Computed values

At the r2SCAN-D4//ωB97X-D3(BJ) level, the gas-phase reaction Hf(CH3)2Cp2 + SiH3OH → Hf(OSiH3)(CH3)2Cp + CpH (second reactant: a molecular model of a lone silanol, in its smallest model; surface modeled: silica) (remark: not checked against measurements) shows an enthalpy change from reactants to products at 298 K of -13.6 kJ/mol.

According to RPBE//PBE0-D3(BJ), the gas-phase reaction NH2CH2CH2NH2 → CH2CHNH2 + NH3 (remark: not checked against measurements) has a molar enthalpy of reaction at 298 K of -1.1 kJ/mol.

At the PW6B95-D3(BJ)//ωB97X-D3(BJ) level, WO2Cl2 + SiF2 → WO2(SiClF2)Cl (insertion, gas phase) (remark: the same calculation in ωB97M-V missed its lab check on transition metals' reaction enthalpies; a species has a lower, rearranged form) shows an enthalpy change from reactants to products at 298 K of -98.6 kJ/mol.

According to CCSD(T)//PBE0-D3(BJ), the gas-phase reaction SiH2I2 → SiH2I + I (remark: not checked against measurements) has a molar enthalpy of reaction at 298 K of 296.9 kJ/mol.